Calculated properties

DFT (r2SCAN) gives BaGdSi₄N₇ (P6₃mc) a Curie Weiss temperature of -1.1 K.